DFT results

1. rhombohedral SnBa3S4O (R3m, No. 160): PBEsol+U theoretical electronic band gap 2.30 eV
2. tetragonal Zn2YGe (P4/mmm, No. 123): r2SCAN+rVV10 theoretical electronic band gap 0.00 eV
3. trigonal AlGaSc2N4 (P3m1, No. 156): HSE12s theoretical electronic band gap 4.08 eV
4. tetragonal Al4Ga3P7 (I-4m2, No. 119), in the Ga3Al4As7 lattice: HSE06 theoretical electronic band gap 2.35 eV
5. ZrNb2N3 (P-6m2): HSE06 theoretical electronic band gap 0.00 eV
6. orthorhombic PtIrPr (Imma, No. 74), -1% strain applied along the [100] axis: HSE06 theoretical electronic band gap 0.00 eV
7. triclinic Bi2Sb4O8S (P-1, No. 2): LDA (VWN) theoretical electronic band gap 1.51 eV
8. triclinic Ga2MgS3Te (P1, No. 1): LDA theoretical electronic band gap 2.00 eV
9. trigonal PbCdSeTe (P3m1, No. 156), in the CdSnSeTe lattice: HSE06+D3(BJ) (remark: doubtful: the gap is so narrow that the bands may be crossed or inverted) theoretical electronic band gap 0.13 eV
10. rhombohedral In6NP4As (R3, No. 146): LC-ωPBE theoretical electronic band gap 5.11 eV
11. hexagonal RuNbSi (P-6m2, No. 187), biaxial ε∥ = +3%, (10-10) plane: GW (G₀W₀@PBEsol) theoretical electronic band gap 0.00 eV; vs experiment: unstrained RuNbSi (TiFeSi type, oI36, Ima2): band gap 0 eV (a metal, no gap)
12. Sn5GeSi3C (Cm), -1.5% biaxial strain in the (001) plane: HSE06 theoretical electronic band gap 0.00 eV